* Rh2CoAl [#156], (11-20) face, 6.7 Å film: r²SCAN net moment 0.66 μB/atom
* Ga2MnWO8 [#65]: HSE net moment 0.25 μB/atom
* CoNi2 [#71], (001) face, 3.7 Å film: GGA-PBEsol net moment 1.12 μB/atom
* CuCrS2 [#160], (11-20) face, 3.5 Å film: WC net moment 0.75 μB/atom